Computed values

ZnIn₂SeS₃ (Cm, monoclinic); DFT-PBEsol (remark: doubtful); static dielectric constant 10.5
Mg₂Zn₃Se₃TeS (Cm, monoclinic); DFT-r2SCAN; static dielectric constant 8.6
RbKCdO₂ (I4mm, tetragonal); DFT-PBEsol; static dielectric constant 7.4
NiAs-type barium oxide (P6₃/mmc, hexagonal), +2.4% strain along the [1-100] axis, no transverse cell relaxation; DFT-r2SCAN; static dielectric constant 26.4 [observed: unstrained BaO (cubic): static permittivity 34 (at 1 MHz)]
Rb₃YI₆ (R-3, rhombohedral); DFT-r2SCAN; static dielectric constant 5.8
Lu₂BiAsO₈ (C2, monoclinic), biaxial ε_∥ = +1.2%, (001) plane; DFT-r2SCAN (remark: doubtful: the cells may differ in a second way, such as a distortion that only some of them made, so their differences needn't come from the stated change); static dielectric constant 17.5
magnesium orthotitanate (Mg₂TiO₄) (P-3m1, trigonal); DFT-PBEsol; static dielectric constant 9.8 [observed: Mg2TiO4 (Fd-3m): static permittivity 14.4 (ceramic, microwave frequency)]
NaScPb₂O₆ (R3, rhombohedral), biaxial ε_∥ = +1%, (10-10) plane; DFT-r2SCAN; static dielectric constant 15.6
Sc2YGaN4 (R3m); r2SCAN+D3(BJ); static dielectric constant 46.9
Cs2CaH2F2 (I4/mmm), at 2 GPa; DFT-r2SCAN; static dielectric constant 7.0
NaSr2LiCl6 (R3); DFT-PBEsol; static dielectric constant 7.1
SrCaAl₂Si₂O₈F₂ (C2, monoclinic); DFT-r2SCAN; static dielectric constant 9.1